Relaxed structures from a DFT study of an ordered alloy with P on 1 of 16 Ru sites in Ru (P63/mmc); neutral Ru15P cell of symmetry Pm, in tension along [0001]

They can include metastable forms, forms that only their symmetry keeps from distorting, and reference structures, such as a clean host or a free molecule. Many lattices were held, and may come from another functional.

The crystal with its guest (Ru15P), relaxed in r2SCAN with the lattice free:
{"group": "Pm", "cell": {"a": 5.393, "b": 8.539, "c": 5.393, "beta": 120.0}, "sites": [["P", "1a", 0.6679, 0, 0.8343], ["Ru", "1a", 0.1284, 0, 0.2888], ["Ru", "1a", 0.2131, 0, 0.8404], ["Ru", "1a", 0.6613, 0, 0.3733], ["Ru", "1b", 0.1592, 0.5, 0.3251], ["Ru", "1b", 0.1765, 0.5, 0.835], ["Ru", "1b", 0.6667, 0.5, 0.3424], ["Ru", "1b", 0.6675, 0.5, 0.8342], ["Ru", "2c", 0.3342, 0.2552, 0.1675], ["Ru", "2c", 0.3373, 0.2515, 0.658], ["Ru", "2c", 0.8215, 0.2514, 0.1643], ["Ru", "2c", 0.8436, 0.2514, 0.6802]]}

The crystal with its guest (Ru15P), relaxed in r2SCAN with its tensile strain held at 1% and its other strains free:
{"group": "Pm", "cell": {"a": 5.379, "b": 8.625, "c": 5.379, "beta": 120.0}, "sites": [["P", "1a", 0.6677, 0, 0.8342], ["Ru", "1a", 0.1256, 0, 0.2866], ["Ru", "1a", 0.2152, 0, 0.8398], ["Ru", "1a", 0.6619, 0, 0.3761], ["Ru", "1b", 0.1601, 0.5, 0.3256], ["Ru", "1b", 0.1761, 0.5, 0.8354], ["Ru", "1b", 0.6663, 0.5, 0.3416], ["Ru", "1b", 0.6675, 0.5, 0.8342], ["Ru", "2c", 0.3342, 0.2554, 0.1675], ["Ru", "2c", 0.3368, 0.2526, 0.6587], ["Ru", "2c", 0.8227, 0.2526, 0.1649], ["Ru", "2c", 0.8429, 0.2525, 0.679]]}

The crystal with its guest (Ru15P), relaxed in r2SCAN with its tensile strain held at 2.5% and its other strains free:
{"group": "Pm", "cell": {"a": 5.361, "b": 8.753, "c": 5.361, "beta": 120.0}, "sites": [["P", "1b", 0.3326, 0.5, 0.1668], ["Ru", "1a", 0.3325, 0, 0.1667], ["Ru", "1a", 0.3342, 0, 0.6749], ["Ru", "1a", 0.8242, 0, 0.6601], ["Ru", "1a", 0.8389, 0, 0.1649], ["Ru", "1b", 0.3374, 0.5, 0.7174], ["Ru", "1b", 0.7819, 0.5, 0.6209], ["Ru", "1b", 0.8783, 0.5, 0.1618], ["Ru", "2c", 0.1579, 0.2458, 0.8352], ["Ru", "2c", 0.1756, 0.2458, 0.3412], ["Ru", "2c", 0.6639, 0.2458, 0.3235], ["Ru", "2c", 0.6658, 0.2442, 0.8333]]}

The crystal with its guest (Ru15P), relaxed in r2SCAN with its tensile strain held at 5% and its other strains free:
{"group": "Pm", "cell": {"a": 5.336, "b": 8.966, "c": 5.336, "beta": 120.0}, "sites": [["P", "1b", 0.3329, 0.5, 0.167], ["Ru", "1a", 0.3324, 0, 0.1666], ["Ru", "1a", 0.3346, 0, 0.6737], ["Ru", "1a", 0.8252, 0, 0.6616], ["Ru", "1a", 0.8374, 0, 0.1644], ["Ru", "1b", 0.3363, 0.5, 0.7217], ["Ru", "1b", 0.7778, 0.5, 0.6158], ["Ru", "1b", 0.8838, 0.5, 0.163], ["Ru", "2c", 0.1598, 0.2424, 0.8339], ["Ru", "2c", 0.1724, 0.2425, 0.3392], ["Ru", "2c", 0.665, 0.2426, 0.3266], ["Ru", "2c", 0.6658, 0.2435, 0.8333]]}

The crystal with its guest (Ru15P), relaxed in r2SCAN with its tensile strain held at 7.5% and its other strains free:
{"group": "Pm", "cell": {"a": 5.316, "b": 9.18, "c": 5.316, "beta": 120.0}, "sites": [["P", "1b", 0.3329, 0.5, 0.167], ["Ru", "1a", 0.3324, 0, 0.1666], ["Ru", "1a", 0.3351, 0, 0.6728], ["Ru", "1a", 0.8261, 0, 0.663], ["Ru", "1a", 0.8359, 0, 0.1639], ["Ru", "1b", 0.3354, 0.5, 0.7258], ["Ru", "1b", 0.7739, 0.5, 0.6109], ["Ru", "1b", 0.8888, 0.5, 0.164], ["Ru", "2c", 0.1615, 0.2386, 0.8328], ["Ru", "2c", 0.1695, 0.2386, 0.3375], ["Ru", "2c", 0.6657, 0.2433, 0.8333], ["Ru", "2c", 0.6661, 0.2388, 0.3294]]}

The crystal with its guest (Ru15P), relaxed in r2SCAN with its tensile strain held at 12.5% and its other strains free:
{"group": "Pm", "cell": {"a": 5.266, "b": 9.607, "c": 5.267, "beta": 119.99}, "sites": [["P", "1b", 0.1657, 0.5, 0.3313], ["Ru", "1a", 0.1577, 0, 0.826], ["Ru", "1a", 0.1658, 0, 0.3327], ["Ru", "1a", 0.6669, 0, 0.3407], ["Ru", "1a", 0.6728, 0, 0.8317], ["Ru", "1b", 0.1682, 0.5, 0.7697], ["Ru", "1b", 0.6017, 0.5, 0.3295], ["Ru", "1b", 0.7275, 0.5, 0.8957], ["Ru", "2c", 0.333, 0.2262, 0.1654], ["Ru", "2c", 0.3334, 0.2257, 0.6675], ["Ru", "2c", 0.8312, 0.2261, 0.1656], ["Ru", "2c", 0.8325, 0.2686, 0.6659]]}

The crystal with its guest (Ru15P), relaxed in r2SCAN with its tensile strain held at 8.75% and its other strains free:
{"group": "Pm", "cell": {"a": 5.306, "b": 9.287, "c": 5.306, "beta": 120.0}, "sites": [["P", "1b", 0.3326, 0.5, 0.1668], ["Ru", "1a", 0.3325, 0, 0.1666], ["Ru", "1a", 0.3359, 0, 0.6728], ["Ru", "1a", 0.8263, 0, 0.6639], ["Ru", "1a", 0.8352, 0, 0.1632], ["Ru", "1b", 0.3344, 0.5, 0.7271], ["Ru", "1b", 0.7722, 0.5, 0.6082], ["Ru", "1b", 0.8911, 0.5, 0.1648], ["Ru", "2c", 0.1621, 0.2358, 0.8324], ["Ru", "2c", 0.1686, 0.2358, 0.337], ["Ru", "2c", 0.6658, 0.2457, 0.8333], ["Ru", "2c", 0.6667, 0.2358, 0.3305]]}

The crystal with its guest (Ru15P), relaxed in r2SCAN with its tensile strain held at 11.25% and its other strains free:
{"group": "Pm", "cell": {"a": 5.28, "b": 9.5, "c": 5.281, "beta": 119.99}, "sites": [["P", "1b", 0.1657, 0.5, 0.3316], ["Ru", "1a", 0.1592, 0, 0.826], ["Ru", "1a", 0.1658, 0, 0.3326], ["Ru", "1a", 0.6656, 0, 0.3391], ["Ru", "1a", 0.6727, 0, 0.8329], ["Ru", "1b", 0.1669, 0.5, 0.7701], ["Ru", "1b", 0.6031, 0.5, 0.331], ["Ru", "1b", 0.7274, 0.5, 0.8946], ["Ru", "2c", 0.3322, 0.229, 0.1643], ["Ru", "2c", 0.3344, 0.2287, 0.6676], ["Ru", "2c", 0.831, 0.2289, 0.1663], ["Ru", "2c", 0.8325, 0.2619, 0.6659]]}

The crystal with its guest (Ru15P), relaxed in r2SCAN with its tensile strain held at 10.63% and its other strains free:
{"group": "Pm", "cell": {"a": 5.288, "b": 9.447, "c": 5.288, "beta": 120.0}, "sites": [["P", "1b", 0.1657, 0.5, 0.3319], ["Ru", "1a", 0.1604, 0, 0.8261], ["Ru", "1a", 0.1658, 0, 0.3326], ["Ru", "1a", 0.6647, 0, 0.338], ["Ru", "1a", 0.6724, 0, 0.8338], ["Ru", "1b", 0.166, 0.5, 0.7703], ["Ru", "1b", 0.604, 0.5, 0.3321], ["Ru", "1b", 0.7274, 0.5, 0.8939], ["Ru", "2c", 0.3316, 0.2308, 0.1635], ["Ru", "2c", 0.335, 0.2306, 0.6676], ["Ru", "2c", 0.8309, 0.2307, 0.1668], ["Ru", "2c", 0.8325, 0.2562, 0.6659]]}

The crystal with its guest (Ru15P), relaxed in r2SCAN with its tensile strain held at 10% and its other strains free:
{"group": "Pm", "cell": {"a": 5.296, "b": 9.393, "c": 5.296, "beta": 120.0}, "sites": [["P", "1b", 0.1668, 0.5, 0.3327], ["Ru", "1a", 0.1614, 0, 0.8264], ["Ru", "1a", 0.1657, 0, 0.3324], ["Ru", "1a", 0.6636, 0, 0.3367], ["Ru", "1a", 0.6716, 0, 0.8341], ["Ru", "1b", 0.1653, 0.5, 0.7707], ["Ru", "1b", 0.6058, 0.5, 0.3334], ["Ru", "1b", 0.7281, 0.5, 0.8936], ["Ru", "2c", 0.3309, 0.2328, 0.163], ["Ru", "2c", 0.3352, 0.2328, 0.6671], ["Ru", "2c", 0.8308, 0.2326, 0.1672], ["Ru", "2c", 0.8322, 0.2501, 0.6657]]}

The crystal with its guest (Ru15P), relaxed in PBEsol with the lattice free:
{"group": "Pm", "cell": {"a": 5.369, "b": 8.504, "c": 5.369, "beta": 120.0}, "sites": [["P", "1a", 0.6676, 0, 0.8342], ["Ru", "1a", 0.1328, 0, 0.2936], ["Ru", "1a", 0.2081, 0, 0.84], ["Ru", "1a", 0.6617, 0, 0.3689], ["Ru", "1b", 0.1606, 0.5, 0.3266], ["Ru", "1b", 0.1751, 0.5, 0.8349], ["Ru", "1b", 0.6668, 0.5, 0.3411], ["Ru", "1b", 0.6675, 0.5, 0.8342], ["Ru", "2c", 0.3342, 0.2545, 0.1675], ["Ru", "2c", 0.3372, 0.251, 0.6596], ["Ru", "2c", 0.8232, 0.251, 0.1645], ["Ru", "2c", 0.8421, 0.251, 0.6785]]}

The crystal with its guest (Ru15P), relaxed in PBEsol with its tensile strain held at 1% and its other strains free:
{"group": "P-6", "cell": {"a": 5.355, "c": 8.589}, "sites": [["P", "1e", "2/3", "1/3", 0], ["Ru", "1f", "2/3", "1/3", 0.5], ["Ru", "2h", "1/3", "2/3", 0.2547], ["Ru", "3j", 0.1287, 0.3386, 0], ["Ru", "3k", 0.1603, 0.3344, 0.5], ["Ru", "6l", 0.3359, 0.1768, 0.2521]]}

The crystal with its guest (Ru15P), relaxed in PBEsol with its tensile strain held at 2.5% and its other strains free:
{"group": "P-6", "cell": {"a": 5.336, "c": 8.717}, "sites": [["P", "1e", "2/3", "1/3", 0], ["Ru", "1f", "2/3", "1/3", 0.5], ["Ru", "2h", "1/3", "2/3", 0.255], ["Ru", "3j", 0.1247, 0.3379, 0], ["Ru", "3k", 0.1611, 0.3348, 0.5], ["Ru", "6l", 0.335, 0.1752, 0.2537]]}

The crystal with its guest (Ru15P), relaxed in PBEsol with its tensile strain held at 5% and its other strains free:
{"group": "P-6", "cell": {"a": 5.312, "c": 8.929}, "sites": [["P", "1e", "2/3", "1/3", 0], ["Ru", "1f", "2/3", "1/3", 0.5], ["Ru", "2h", "1/3", "2/3", 0.2557], ["Ru", "3j", 0.1189, 0.3369, 0], ["Ru", "3k", 0.1621, 0.3353, 0.5], ["Ru", "6l", 0.3338, 0.1728, 0.2566]]}

The crystal with its guest (Ru15P), relaxed in PBEsol with its tensile strain held at 7.5% and its other strains free:
{"group": "P-6", "cell": {"a": 5.291, "c": 9.142}, "sites": [["P", "1e", "2/3", "1/3", 0], ["Ru", "1f", "2/3", "1/3", 0.5], ["Ru", "2h", "1/3", "2/3", 0.2559], ["Ru", "3j", 0.1146, 0.3361, 0], ["Ru", "3k", 0.1634, 0.3356, 0.5], ["Ru", "6l", 0.3328, 0.1703, 0.2601]]}

The crystal with its guest (Ru15P), relaxed in PBEsol with its tensile strain held at 10% and its other strains free:
{"group": "P-6", "cell": {"a": 5.271, "c": 9.355}, "sites": [["P", "1e", "2/3", "1/3", 0], ["Ru", "1f", "2/3", "1/3", 0.5], ["Ru", "2h", "1/3", "2/3", 0.2514], ["Ru", "3j", 0.1101, 0.3344, 0], ["Ru", "3k", 0.1649, 0.3369, 0.5], ["Ru", "6l", 0.3318, 0.168, 0.2655]]}

The crystal with its guest (Ru15P), relaxed in PBEsol with its tensile strain held at 12.5% and its other strains free:
{"group": "P-6", "cell": {"a": 5.246, "c": 9.567}, "sites": [["P", "1e", "2/3", "1/3", 0], ["Ru", "1f", "2/3", "1/3", 0.5], ["Ru", "2h", "1/3", "2/3", 0.2348], ["Ru", "3j", 0.1067, 0.332, 0], ["Ru", "3k", 0.1671, 0.3395, 0.5], ["Ru", "6l", 0.3315, 0.1659, 0.2717]]}

The crystal with its guest (Ru15P), relaxed in PBEsol with its tensile strain held at 15% and its other strains free:
{"group": "Pm", "cell": {"a": 5.219, "b": 9.78, "c": 5.219, "beta": 120.0}, "sites": [["P", "1b", 0.1658, 0.5, 0.3324], ["Ru", "1a", 0.1581, 0, 0.8272], ["Ru", "1a", 0.1658, 0, 0.3325], ["Ru", "1a", 0.6682, 0, 0.3402], ["Ru", "1a", 0.6712, 0, 0.8301], ["Ru", "1b", 0.1688, 0.5, 0.7731], ["Ru", "1b", 0.6035, 0.5, 0.3295], ["Ru", "1b", 0.7251, 0.5, 0.8947], ["Ru", "2c", 0.3316, 0.224, 0.6671], ["Ru", "2c", 0.3347, 0.224, 0.1668], ["Ru", "2c", 0.8312, 0.2241, 0.1636], ["Ru", "2c", 0.8325, 0.2746, 0.6658]]}

The crystal with its guest (Ru15P), relaxed in PBEsol with its tensile strain held at 8.75% and its other strains free:
{"group": "P-6", "cell": {"a": 5.281, "c": 9.248}, "sites": [["P", "1e", "2/3", "1/3", 0], ["Ru", "1f", "2/3", "1/3", 0.5], ["Ru", "2h", "1/3", "2/3", 0.2539], ["Ru", "3j", 0.1124, 0.3353, 0], ["Ru", "3k", 0.1641, 0.3362, 0.5], ["Ru", "6l", 0.3324, 0.1692, 0.2626]]}

The crystal with its guest (Ru15P), relaxed in PBEsol with its tensile strain held at 11% and its other strains free:
{"group": "Pm", "cell": {"a": 5.261, "b": 9.44, "c": 5.261, "beta": 120.0}, "sites": [["P", "1b", 0.1661, 0.5, 0.8333], ["Ru", "1a", 0.1622, 0, 0.329], ["Ru", "1a", 0.1667, 0, 0.8343], ["Ru", "1a", 0.6658, 0, 0.8388], ["Ru", "1a", 0.6724, 0, 0.3354], ["Ru", "1b", 0.1664, 0.5, 0.2755], ["Ru", "1b", 0.6084, 0.5, 0.834], ["Ru", "1b", 0.7243, 0.5, 0.3915], ["Ru", "2c", 0.3328, 0.2321, 0.6655], ["Ru", "2c", 0.3357, 0.2318, 0.1695], ["Ru", "2c", 0.8318, 0.232, 0.6682], ["Ru", "2c", 0.8335, 0.2559, 0.1678]]}

The crystal with its guest (Ru15P), relaxed in RPBE with the lattice free:
{"group": "Pm", "cell": {"a": 5.453, "b": 8.643, "c": 5.453, "beta": 120.0}, "sites": [["P", "1a", 0.6677, 0, 0.8342], ["Ru", "1a", 0.128, 0, 0.2884], ["Ru", "1a", 0.2134, 0, 0.8404], ["Ru", "1a", 0.6613, 0, 0.3737], ["Ru", "1b", 0.1595, 0.5, 0.3257], ["Ru", "1b", 0.176, 0.5, 0.8347], ["Ru", "1b", 0.667, 0.5, 0.3422], ["Ru", "1b", 0.6675, 0.5, 0.8342], ["Ru", "2c", 0.3342, 0.2552, 0.1675], ["Ru", "2c", 0.3373, 0.2515, 0.6582], ["Ru", "2c", 0.8218, 0.2515, 0.1644], ["Ru", "2c", 0.8434, 0.2515, 0.6799]]}

The crystal with its guest (Ru15P), relaxed in RPBE with its tensile strain held at 1% and its other strains free:
{"group": "P-6", "cell": {"a": 5.439, "c": 8.729}, "sites": [["P", "1e", "2/3", "1/3", 0], ["Ru", "1f", "2/3", "1/3", 0.5], ["Ru", "2h", "1/3", "2/3", 0.2554], ["Ru", "3j", 0.1243, 0.3389, 0], ["Ru", "3k", 0.1595, 0.3343, 0.5], ["Ru", "6l", 0.336, 0.1778, 0.2526]]}

The crystal with its guest (Ru15P), relaxed in RPBE with its tensile strain held at 2.5% and its other strains free:
{"group": "P-6", "cell": {"a": 5.421, "c": 8.859}, "sites": [["P", "1e", "2/3", "1/3", 0], ["Ru", "1f", "2/3", "1/3", 0.5], ["Ru", "2h", "1/3", "2/3", 0.2558], ["Ru", "3j", 0.1203, 0.3382, 0], ["Ru", "3k", 0.1604, 0.3349, 0.5], ["Ru", "6l", 0.3351, 0.1762, 0.2543]]}

The crystal with its guest (Ru15P), relaxed in RPBE with its tensile strain held at 5% and its other strains free:
{"group": "Pm", "cell": {"a": 5.397, "b": 9.075, "c": 5.397, "beta": 120.0}, "sites": [["P", "1b", 0.3326, 0.5, 0.1668], ["Ru", "1a", 0.3324, 0, 0.1666], ["Ru", "1a", 0.3347, 0, 0.6738], ["Ru", "1a", 0.8253, 0, 0.6617], ["Ru", "1a", 0.8374, 0, 0.1644], ["Ru", "1b", 0.3364, 0.5, 0.722], ["Ru", "1b", 0.7773, 0.5, 0.6153], ["Ru", "1b", 0.884, 0.5, 0.1628], ["Ru", "2c", 0.1599, 0.2425, 0.8339], ["Ru", "2c", 0.1723, 0.2426, 0.3392], ["Ru", "2c", 0.6652, 0.2426, 0.3268], ["Ru", "2c", 0.6658, 0.2434, 0.8333]]}

The crystal with its guest (Ru15P), relaxed in RPBE with its tensile strain held at 7.5% and its other strains free:
{"group": "Pm", "cell": {"a": 5.377, "b": 9.291, "c": 5.377, "beta": 120.0}, "sites": [["P", "1b", 0.3327, 0.5, 0.1669], ["Ru", "1a", 0.3324, 0, 0.1666], ["Ru", "1a", 0.335, 0, 0.6726], ["Ru", "1a", 0.8265, 0, 0.6633], ["Ru", "1a", 0.8358, 0, 0.164], ["Ru", "1b", 0.3354, 0.5, 0.726], ["Ru", "1b", 0.7734, 0.5, 0.6104], ["Ru", "1b", 0.889, 0.5, 0.1639], ["Ru", "2c", 0.1617, 0.2386, 0.8327], ["Ru", "2c", 0.1693, 0.2386, 0.3374], ["Ru", "2c", 0.6658, 0.243, 0.8333], ["Ru", "2c", 0.6663, 0.2387, 0.3298]]}

The crystal with its guest (Ru15P), relaxed in RPBE with its tensile strain held at 12.5% and its other strains free:
{"group": "Pm", "cell": {"a": 5.33, "b": 9.723, "c": 5.33, "beta": 120.0}, "sites": [["P", "1b", 0.1658, 0.5, 0.3319], ["Ru", "1a", 0.1585, 0, 0.8258], ["Ru", "1a", 0.1658, 0, 0.3326], ["Ru", "1a", 0.6662, 0, 0.3398], ["Ru", "1a", 0.6727, 0, 0.8322], ["Ru", "1b", 0.1674, 0.5, 0.7701], ["Ru", "1b", 0.6024, 0.5, 0.3306], ["Ru", "1b", 0.7276, 0.5, 0.8955], ["Ru", "2c", 0.3329, 0.2266, 0.1646], ["Ru", "2c", 0.3338, 0.2263, 0.6678], ["Ru", "2c", 0.8307, 0.2265, 0.1655], ["Ru", "2c", 0.8325, 0.2668, 0.6659]]}

The crystal with its guest (Ru15P), relaxed in RPBE with its tensile strain held at 8.75% and its other strains free:
{"group": "Pm", "cell": {"a": 5.367, "b": 9.399, "c": 5.367, "beta": 120.0}, "sites": [["P", "1b", 0.3326, 0.5, 0.1668], ["Ru", "1a", 0.3324, 0, 0.1666], ["Ru", "1a", 0.3357, 0, 0.6726], ["Ru", "1a", 0.8265, 0, 0.664], ["Ru", "1a", 0.8351, 0, 0.1634], ["Ru", "1b", 0.3345, 0.5, 0.7275], ["Ru", "1b", 0.7718, 0.5, 0.608], ["Ru", "1b", 0.8913, 0.5, 0.1647], ["Ru", "2c", 0.1621, 0.2359, 0.8322], ["Ru", "2c", 0.1684, 0.2359, 0.3369], ["Ru", "2c", 0.6658, 0.2452, 0.8333], ["Ru", "2c", 0.6668, 0.2359, 0.3307]]}

The crystal with its guest (Ru15P), relaxed in RPBE with its tensile strain held at 11.25% and its other strains free:
{"group": "Pm", "cell": {"a": 5.343, "b": 9.615, "c": 5.343, "beta": 120.0}, "sites": [["P", "1b", 0.1658, 0.5, 0.3322], ["Ru", "1a", 0.1599, 0, 0.8261], ["Ru", "1a", 0.1658, 0, 0.3325], ["Ru", "1a", 0.6653, 0, 0.3384], ["Ru", "1a", 0.6723, 0, 0.8331], ["Ru", "1b", 0.1663, 0.5, 0.7703], ["Ru", "1b", 0.6034, 0.5, 0.3318], ["Ru", "1b", 0.7277, 0.5, 0.8947], ["Ru", "2c", 0.3322, 0.2294, 0.1639], ["Ru", "2c", 0.3345, 0.2293, 0.6676], ["Ru", "2c", 0.8308, 0.2294, 0.1662], ["Ru", "2c", 0.8325, 0.26, 0.6659]]}

The crystal with its guest (Ru15P), relaxed in RPBE with its tensile strain held at 10% and its other strains free:
{"group": "Pm", "cell": {"a": 5.358, "b": 9.507, "c": 5.358, "beta": 120.0}, "sites": [["P", "1a", 0.8333, 0, 0.1663], ["Ru", "1a", 0.2717, 0, 0.1654], ["Ru", "1a", 0.3943, 0, 0.7281], ["Ru", "1a", 0.835, 0, 0.6057], ["Ru", "1b", 0.3286, 0.5, 0.1627], ["Ru", "1b", 0.3363, 0.5, 0.6727], ["Ru", "1b", 0.8343, 0.5, 0.1667], ["Ru", "1b", 0.8384, 0.5, 0.6649], ["Ru", "2c", 0.1677, 0.251, 0.8334], ["Ru", "2c", 0.1693, 0.2672, 0.3363], ["Ru", "2c", 0.6648, 0.2669, 0.332], ["Ru", "2c", 0.669, 0.267, 0.8319]]}
